According to HSE06 hybrid DFT, Zn₅S₂Se₂Te [No. 160] (+3% biaxial strain in the (10-10) plane, other dimensions held) has a calculated smallest direct gap of 0.898 eV, an energy relative to the unstrained structure of 17.75 meV per atom and an avg. in-plane stress (+ = tension) of 3.870 GPa. At the r2SCAN meta-GGA level, GaCu₂Ni₃ [No. 10] shows a calculated band gap of 0.00 eV. According to r2SCAN meta-GGA, PdCuSc₂ [No. 225] (on the lattice of Sc2PtPd) (remark: without LO-TO splitting) has a highest optical phonon frequency at Γ of 237 cm^-1. At the r2SCAN meta-GGA level, ScYCTe [No. 187] (on the lattice of YScCSe) shows a ρ(300 K) of 38.2 micro-ohm cm. According to PET-MAD-S 1.6 (machine-learned potential), CdSrSi [No. 119] has a bulk elastic modulus of 47 GPa. At the MS-B86bl level, TiMo₂Se₆ [No. 12] (remark: doubtful: it includes the strain energy of another functional's geometry) shows a formation energy from the elements of -0.65 eV per atom. At the r2SCAN meta-GGA level, Cd₃Be₂SeS₄ [No. 8] shows a volume of 21.0 A^3/atom. At the PBEsol+D3(BJ) level, MgZn2SeTe2 [Imm2] (on the lattice of CdZn2SeTe2) shows a calculated smallest direct gap of 1.372 eV. According to HSE06 hybrid DFT, AlGa₂In₃As₆ [No. 25] has a calculated smallest direct gap of 0.987 eV. According to DFT (PBEsol), ZrMgF₆ [No. 148] has a crystallographic density D_x of 2.992 g/cm^3, a mean distance to the closest neighbouring atom of 1.990 Å, an a-axis length of 5.648 Å, a lattice constant c of 13.84 Å and a mean Zr-site bond distance (CN = 6) of 2.007 Å. At the PET-OMat-S (machine-learned potential) level, InIr₂Sc [No. 123] shows a polycrystalline shear modulus in the Voigt-Reuss-Hill approximation of 71.12 GPa, a Hill Young's modulus E_H of 187.8 GPa, a c11 of 240.9 GPa, a c12 of 123.9 GPa, a c13 of 150.9 GPa and a c33 of 232.3 GPa. According to DFT (PBEsol), Ca₄GeTe₅ [No. 79] has a min. optical phonon freq. at Γ (imag. as negative) of 54.83 cm^-1, an average high-frequency dielectric constant of 8.999, a direction-averaged lattice contribution to the thermal conductivity at room temperature of 3.252 W m⁻¹ K⁻¹, an in-plane (⊥ c) lattice thermal conductivity at room temperature of 3.192 W m⁻¹ K⁻¹, a c-axis κ_lat at room temperature of 3.370 W m⁻¹ K⁻¹ and a κ_l,avg (300 K, no isotope scattering) of 3.306 W m⁻¹ K⁻¹. According to r2SCAN+SOC, ZnLi₂SiS₂Te₂ [No. 5] has a formation energy from the elements of -0.87 eV per atom. According to DFT-LDA, ZnGa2GeN4 [Pm] has a formation energy from the elements of -0.64 eV per atom. At the vdW-DF-C09 level, Ga₃Al₃InP₄Sb₃ [No. 8] (remark: doubtful: it includes the strain energy of another functional's geometry) shows a ΔE_mix vs. Cm InGa₆P₄Sb₃ and Cm InAl₆P₄Sb₃ of 2.121 meV per atom. According to r2SCAN+D3(BJ), InScSb₂Se₆ [No. 6] has a crystallographic density D_x of 5.525 g/cm^3, a mean distance to the closest neighbouring atom of 2.702 Å, an a-axis length of 6.956 Å, a unit cell dimension b of 3.930 Å, a lattice constant c of 9.644 Å and a lattice parameter β (conventional cell) of 90.56 degrees. According to DFT (PBEsol), CdZnAs₄ [No. 10] has a volume of 19.9 A^3/atom. At the MACE-MPA-0 (machine-learned potential) level, NiPdSn [I4/mmm] shows a min. optical phonon freq. at Γ (imag. as negative) of 67.36 cm^-1. At the r2SCAN meta-GGA level, In4P2AsSb [I-42m] shows a volume of 28.6 A^3/atom. According to AM05, InBiSrBaS₅ [No. 36] (remark: doubtful: it includes the strain energy of another functional's geometry) has a formation energy from the elements of -1.36 eV per atom. According to DFT (PBEsol), GaIn₅N₆ [No. 157] (remark: doubtful: two programs disagree under PBEsol) has a formation energy from the elements of -0.08 eV per atom. According to DFT-LDA, Zn₂SSe [No. 115] has a volume of 20.0 A^3/atom. According to HSE06 hybrid DFT, Al₄Mn [No. 229] has a calculated band gap of 0.00 eV. According to r2SCAN meta-GGA, Sn₄NiPd [No. 123] (on the lattice of PdAuSn4) has a ρ(300 K) of 19.5 micro-ohm cm.